Computed values

According to PET-OMAD-S (machine-learned potential), tetragonal AgAl₈ (101) in I4/mmm, No. 139 (thickness t = 10.9 Å) has a surface energy γ of 1.03 J/m^2. At the PBEsol level, the (110) surface of Ti5Ru4Ga in P4/mmm (6.5 Å film) shows an electron work function of 4.64 eV.